one layer of Bi2Se3 placed on one layer of In2Se3 in its polar α phase, 1×1 on 1×1 supercell, polar layer strained to match, polarization pointing away from Bi2Se3, which sits on the sixfold-coordinated side by r2SCAN+rVV10 (remark: not checked against measurements) → out-of-plane electrostatic potential difference Δφ, vacuum above minus below -1.216 V
vertical heterostructure of one SnSe2 monolayer on one polar α-In2Se3-type In2Te3 monolayer, (2×2)/(√3×√3)R30° supercell, polar layer strained to match, polarization pointing toward SnSe2 on its tetrahedral side by HSE06-D3(BJ) on r2SCAN+rVV10 geometries (remark: not checked against measurements; rough, as the gap is nearly or fully closed) → out-of-plane electrostatic potential difference Δφ, vacuum above minus below 0.932 V